Simulation summary

Task: estimate the optB86b-vdW on r²SCAN geometries result for vacancy-assisted scandium migration in HfN (No. 225) (on Hf's site, paired with a vacancy of Hf) (remark: not checked against measurements).
Answer: solute-vacancy binding energy (positive if they attract) 0.00 eV

Q: What does rev-vdW-DF2//r²SCAN+rVV10 give for the etch step (*O)3SiF + SF4(g) → (*O)2SiF2 + *OSF3 (SF4 breaking the Si-O back bond) on α-cristobalite SiO2(101) with 4.9 single silanols per nm² (1.63 nm² cell) (remark: not checked against measurements)?
A: The reaction energy (from the separated reactants to the product, at the best site found) is 0.28 eV.

Q: What does r²SCAN-D4/SMD//B3LYP-D4 give for attack of H₂O₂ on the oxidized zirconium nitride surface model Zr(OH)₃-NHZr(OH)₃ in water that cleaves Zr–N and leaves O–O intact (3 further explicit waters, etchant at 1 mol/L, a path on which the metal first binds the new group) (remark: this method missed its lab check; includes the metal's uptake of water; the metal may hold too few waters; forms with a further bridge, which can be much lower, were left out)?
A: The Gibbs energy of the first transition state relative to the separated reactants (Zr-O forms, 25 °C) is -122.0 kJ/mol and the Gibbs energy of the second transition state relative to the separated reactants (H transfer, 25 °C) is -130.1 kJ/mol.

Task: estimate the HSE06 on r²SCAN geometries result for a Zn atom (bonded to 4 O; to 5 O without the defect; 2.85 Å from the defect) at an O vacancy with one H 3.3 Å away (charge -1; as H on metal; the missing O was bonded to 2 In and 2 Zn; the metals nearest to the vacant site are In at 1.6 Å, Zn at 1.8 Å, Zn at 2.0 Å, Zn at 2.3 Å and Zn at 3.6 Å) in amorphous phase of In-Ga-Zn-O with 5:1:6 cation stoichiometry (remark: such values missed their lab check; a learned potential made the glass; it may ionize in a larger cell; metals trap two of the electrons, and in HSE06 such forms are almost never as stable as charge +1; the sign means little, as η is near 1).
Answer: quadrupole coupling C_Q of ⁶⁷Zn -14.2 MHz

Q: What does HSE06 on r²SCAN+rVV10 geometries give for Li-Si co-doped wurtzite GaN with 12.5% Li and 25% Si on the cation sites (stress-free, one quasi-random Ga30Si12Li6N48 cell, lowest unconstrained path found for polarization reversal in 48 formula units) (remark: not checked against measurements)?
A: The switching barrier is 92.6 meV per formula unit.

Q: What does PBEsol (partly with r²SCAN force constants) + T-matrix and Boltzmann transport give for interstitial Cu in monoclinic HfO2 (P21/c) (charge +1, no free-carrier scattering, 1e20 defects/cm³) (remark: the same calculation in r2SCAN missed its lab check on dopants that give free carriers; the defect's scattering is probably a little low; the host's anharmonic force constants fit less well than usual)?
A: The mean phonon-defect scattering rate from the force-constant change alone (1.5 THz) is 1.3 ns⁻¹, the mean phonon-defect scattering rate from the force-constant change alone (2 THz) is 6.5 ns⁻¹, the mean phonon-defect scattering rate from the force-constant change alone (3 THz) is 37 ns⁻¹, the mean phonon-defect scattering rate from the force-constant change alone (4 THz) is 36 ns⁻¹, the mean phonon-defect scattering rate from the force-constant change alone (6 THz) is 66 ns⁻¹ and the mean phonon-defect scattering rate from the force-constant change alone (8 THz) is 63 ns⁻¹.

Q: What does HISS give for the Tc_Sn defect in rutile SnO₂ (No. 136) (net spin 2 μB at charge +1 and 3 μB at charge 0) (remark: such values missed their lab check)?
A: The emission width at 0 K (electron capture at charge +1) is 0.60 eV and the emission width at 0 K (hole capture at charge 0) is 0.53 eV.

Task: estimate the ωB97X-D3(BJ) result for the product complex of the gas-phase protolysis Rh(EtCp)(CO)2 + PH3 → Rh(PH2)(CO)2 + EtCpH (singlet; EtCpH: 1-ethylcyclopentadiene).
Answer: Rh-C distance (bond that the reaction breaks) 2.15 Å, Rh-C Mayer bond order (bond that the reaction breaks) 2.16, H-P distance (bond that the reaction breaks) 2.73 Å, H-P Mayer bond order (bond that the reaction breaks) 0.00, Rh-P distance (bond that the reaction forms) 2.42 Å and Rh-P Mayer bond order (bond that the reaction forms) 0.84